Computed values

DFT-r2SCAN predicts that AlScSi (space group Cmcm) has a crystal density of 3.22 g/cm3, an E$_{hull}$ (compound itself excluded from the hull) of 11 meV per atom, a cohesive energy (E$_{coh}$) of 4.71 eV/atom and a total density of states (TDOS) at E$_F$ of 0.30 per eV per atom.